First-principles data

DFT-r2SCAN predicts that ordered Y$_5$Ge$_{1.5}$Si$_{1.5}$(10$\bar{1}$2) [No. 189] has a workfunction of 3.4 eV.
DFT-r2SCAN gives Ag$_5$Au$_5$Zn$_2$(311) [No. 12] a workfunction of 4.8 eV.
DFT (LDA) gives D023-ZrGa$_3$(112) [No. 139] a workfunction of 4.4 eV.
DFT-r2SCAN gives the (021) surface of YAlC [Cmcm] a workfunction of 2.9 eV.
DFT-r2SCAN gives YHg$_3$(10$\bar{1}$0) [No. 194] a workfunction of 4.1 eV.
DFT-r2SCAN predicts that Hf$_2$CuSi$_2$(20$\bar{1}$) [No. 12] has a workfunction of 4.5 eV.
DFT-r2SCAN gives ScHf$_5$Si$_4$(310) [No. 83] a workfunction of 3.8 eV.
DFT-r2SCAN gives GdTaB$_4$(110) [No. 55] a workfunction of 3.7 eV.
DFT-r2SCAN predicts that the (001) surface of Sc3ReO [C2/m] has a workfunction of 2.5 eV.
DFT-r2SCAN predicts that Ti$_5$Ru(110) [No. 12] has a workfunction of 3.4 eV.
DFT-PBEsol predicts that Li$_6$Au(221) [No. 63] has a workfunction of 3.0 eV.
DFT-r2SCAN predicts that the (001) surface of Sc4Al2O [I4/mmm] has a workfunction of 3.4 eV.
DFT-r2SCAN predicts that Li$_2$Cu$_3$(010) [No. 2] has a workfunction of 3.0 eV.
DFT-r2SCAN predicts that YMoN$_2$(31$\bar{1}$) [No. 12] has a workfunction of 2.2 eV.
DFT-r2SCAN gives Mn$_3$Co(001) [No. 63] a workfunction of 4.6 eV.
DFT-r2SCAN predicts that the (110) surface of Ga11S16 [P-4m2] has a workfunction of 4.6 eV.
Experiment gives Li (phase not stated) a work function of 2.9 eV (polycrystal, not well substantiated, field emission). DFT-r2SCAN predicts that 9R lithium(01$\bar{1}$8) has a workfunction of 3.0 eV.
r²SCAN+rVV10 predicts that the (041) surface of Ca5Al2Sb6 [Pbam] has a workfunction of 4.2 eV.
DFT-r2SCAN predicts that the (112) surface of Na2Ga7Ge [P-4m2] has a workfunction of 3.8 eV.
DFT-r2SCAN gives Ti$_2$Ge$_3$(111) [No. 64] a workfunction of 4.5 eV.
DFT-r2SCAN predicts that ditungsten boride(211) [No. 140] has a workfunction of 4.8 eV.
r²SCAN+rVV10 gives silicon monosulfide(101) [No. 62] a workfunction of 5.3 eV.
DFT-r2SCAN gives YCo$_2$B$_2$(103) [No. 139] (treated as non-magnetic) a workfunction of 3.9 eV.
r²SCAN+rVV10 predicts that Ta$_6$Nb$_5$(310) [No. 12] has a workfunction of 4.1 eV.
DFT-r2SCAN predicts that the (131) surface of Mo3B [Cmcm] has a workfunction of 4.2 eV.
DFT-r2SCAN gives the (20-21) surface of ScCuSi [P-62m] a workfunction of 4.0 eV.
DFT-r2SCAN gives TiW$_4$(001) [No. 12] a workfunction of 3.9 eV.
r²SCAN+rVV10 gives the (111) surface of PrGaTe2 [Cmcm] a workfunction of 3.5 eV.
DFT-r2SCAN predicts that the (10-12) surface plane of terbium lead nitride Tb2PbN [P6_3/mmc] has a workfunction of 3.1 eV.
DFT-r2SCAN gives NaHgIn(111) [No. 62] a workfunction of 3.3 eV.
DFT-r2SCAN gives the (01$\bar{1}$2) surface plane of silver subfluoride (Ag$_2$F) a workfunction of 4.9 eV.
DFT-r2SCAN gives Mg$_5$Ag$_3$(101) [No. 140] a workfunction of 4.0 eV.